First-principles data

compound	space group	method	volume [Å³/atom]
monoclinic Pd2PtCoSi4	No. 6	DFT-LDA	13.5